DFT results

r2SCAN run on Ni2BeGa [Fm-3m] finished: formation energy = -0.37 eV/atom
Eliashberg theory (on r²SCAN's linear response, with PBEsol's spin-orbit correction) run on Li4C4Bi [R-3m], spin-orbit: if heavy finished: r2SCAN superconducting transition temperature from isotropic Eliashberg theory including any spin-orbit correction = 1.1 K, anisotropic Eliashberg Tc (r2SCAN, with any spin-orbit correction) = 1.1 K, EPC constant λ = 0.42, ω_log = 59.9 meV, Sommerfeld coefficient γ (r2SCAN, SOC-corrected where applicable) = 2.68 mJ/(mol K²), clean-limit London penetration depth (r2SCAN, with any spin-orbit correction) = 68 nm